compound & system & functional & remark & result \\
\hline
dimethylaminotrimethylsilane adsorbed on the bare (100) surface of ZrN & coverage 0.73 per nm², intact & vdW-DF2 & the same calculation in r2SCAN+rVV10 missed its lab check & adsorption energy E$_{ads}$ (negative = exothermic) -0.91 eV \\
single O vacancy near where noncrystalline Al$_2$O$_3$ meets the (11-20) face of ZnO & 3.8 Å into the ZnO from interface 1, at a site bonded to 4 Zn & r2SCAN & one site in one model; the same calculation in HSE06 missed its lab check & effective correlation energy U_eff at charge state +1 -0.70 eV \\
diffusion of the interstitial C along the coincidence interface of tetragonal MoSi2(110) with Ta-terminated WC-type TaN(0001) & matched at 4:9 surface cells, rotated by 0.1°, TaN strained by 2.8% and 2.5% & RPBE & the same calculation in r2SCAN missed its lab check; an idealized interface & segregation energy relative to the same defect in bulk MoSi$_2$ (negative = favourable) -3.84 eV \\
F-substituted GaN(0001) (3.8 N per nm² → 3 F each, F/Ga_top = 3/4) & 1.05 nm² cell & r²SCAN+rVV10 & a rebuilt layer, which a real surface needn't reach; from a provisional projection; the polar slab has an unscreened field & avg. F-Ga ICOHP (added F bonded to 2 Ga, ≥1 of them over 0.6 Å above it) -4.32 eV; mean F–Ga bond index ICOBI for added F located more than 0.6 Å below the topmost of its 2 bonded Ga 0.37 \\
gaseous AuS & name: gold monosulfide & G0W0@ωB97X-D3(BJ)//ωB97X-D3(BJ) & not checked against measurements & IE of occupied level 7, numbered from the top with degenerate levels merged 12.7 eV; IE of occupied level 8, numbered from the top with degenerate levels merged 13.0 eV; IE of occupied level 9, numbered from the top with degenerate levels merged 13.3 eV; IE of occupied level 10, numbered from the top with degenerate levels merged 20.5 eV; IE of occupied level 11, numbered from the top with degenerate levels merged 21.6 eV \\
uncovered (111) face of iridium & band of the antisymmetric deformation of CH3 bonded to Pt (6 modes per cell) at the reacting site after the step Pt(MeCp)Me3 → C9H15Pt* + H* (Pt(MeCp)Me3 dissociates at a C-H bond of the ring's methyl), 1.0 nm² cell & PBEsol & such values missed their lab check in r2SCAN+rVV10; the product may have lower forms & intensity-weighted average harmonic wavenumber 1378 cm⁻¹ \\
hydroxyl-terminated hexagonal La$_2$O$_3$(0001) with a surface OH density of 10.0 nm⁻² & band of the antisymmetric La-O stretch of OH bonded to three La (mixed with the bend of OH bonded to three La; one mode per cell) at the reacting site before the step O-H* + SiMe3(NMe2) → O-SiMe3* + HNMe2, 1.2 nm² cell & r²SCAN+rVV10 & one of several forms of this termination & mean bond length ⟨r⟩ of the stretching bonds 2.488 Å; longitudinal Cartesian force constant between the bonded atoms 2.6 eV/Å² \\
(111) surface of silicon with every outermost atom terminated by a single hydrogen atom & etch step (*Si)3SiCl + HF(g) → (*Si)2SiClF + *SiH (HF breaking the Si-Si back bond), 1.15 nm² cell & r²SCAN+rVV10 & this method missed its lab check on barriers; other bonds change too & intrinsic activation barrier (referenced to the adsorbed reactants) 1.98 eV; transition-state energy relative to the separated reactants 1.75 eV; E$_a$,rev 2.03 eV \\
amorphous multicomponent oxide with In, Ga and Zn cations in a mole ratio of 1:1:4 & O atom (bonded to 1 Ga and 3 Zn; 3.28 Å from the defect) at interstitial H (charge -1; as H on metal; nearest metals Zn at 1.7 Å, In at 2.0 Å, Zn at 2.8 Å, In at 3.3 Å and Zn at 3.4 Å) & r2SCAN & not checked against measurements; a learned potential made the glass; usually not the lowest form at this charge; without the cell's charged background, about 0.2 eV higher per unit of positive charge; with the core hole its sign may differ & initial-state chemical shift of the O 1s binding energy from its mean in the defect-free film 0.29 eV; O 1s binding energy shift without final-state effects, relative to the same atom in the absence of the defect -0.02 eV \\
gas-phase ion-pair formation e⁻ + TaCl4(hfac) → TaCl4⁺ + hfac⁻ + e⁻ & hfac: hexafluoroacetylacetonato & B2GP-PLYP-D3(BJ)//ωB97X-D3(BJ) & not checked against measurements & thermodynamic threshold (T = 0 K) 7.44 eV \\
diamond(111), with one H on each top C atom, after adsorbing 1.1 HCl per nm² & 0.88 nm² cell & r²SCAN+rVV10 & a rebuilt layer, which a real surface needn't reach & q_Cl from Bader charge analysis, averaged over added Cl with 1 C in the first coordination shell -0.35 e; average Cl–C distance for added Cl with 1 bonded C neighbours 1.883 Å \\
an intermediate of the gas-phase ligand exchange Rh(acac)(cod) + Al(CH3)2Cl → Rh(cod)Cl + Al(acac)(CH3)2 & singlet, with both the old and the new bonds; acac: acetylacetonate, cod: 1,5-cyclooctadiene & ωB97X-D3(BJ) & - & d(Al–O) for the bond formed by the reaction 1.81 Å; Al-O MBO (bond formed on reaction) 0.69 \\
acid dissociation [Sr(C$_6$H$_4$O$_2$)(H$_2$O)$_6$] ⇌ [Sr(C$_6$H$_4$O$_2$)(OH)(H$_2$O)$_5$]⁻ + H⁺ in water & ligand, in any protonation state: catecholate & r²SCAN-D4/SMD//B3LYP-D4 with 12 explicit outer waters & the same calculation in ωB97M-V/SMD missed its lab check; the method's mean absolute error on like measurements is 2.6 log units; a species often fell apart among outer waters & acidity constant pK_a at 25 °C 11.9 \\
rutile germania & point defect Al$_{\mathrm{Ge}}$ & DD-RSH-CAM & a charge may not be stable; the host's gap may be too wide; this method missed its lab check & (+/0) CTL above the VBM 1.24 eV; (+/0) CTL below the CBM 3.95 eV \\
amorphous In-Ga oxide (In:Ga = 1:5) & O atom (of a hydroxyl; neighbours Ga at 1.88 Å (which has 4 O), Ga at 1.89 Å (5 O); H at 1.043 Å; 1.04 Å from the defect) at interstitial H (charge +1; as a hydroxyl; nearest metals Ga at 2.3 Å, Ga at 2.6 Å, Ga at 2.8 Å, Ga at 2.8 Å and Ga at 2.8 Å), 1 eV broadening, energy scale calibrated to ZnO's measured peak & LAK with a full core hole on r²SCAN geometries & not checked against measurements; a learned potential made the glass & O K-edge XANES peak height (absolute cross section, peak 1 of 2) 1.37 Mb; O K-edge XAS intensity at the top of peak 2 of 2 (as a cross section) 1.22 Mb \\
a-In-Ga-O (cation ratio In:Ga = 2:1) & In atom (bonded to 6 O; 3.89 Å from the defect) at an O vacancy (charge +2; the missing O was bonded to 2 In and 1 Ga; nearest metals In at 2.2 Å, In at 2.2 Å, Ga at 2.9 Å, In at 3.1 Å and Ga at 3.2 Å) & HSE06 on r²SCAN geometries & such values missed their lab check, which had only other elements; a learned potential made the glass & quadrupole coupling constant C_Q of ¹¹⁵In -417 MHz \\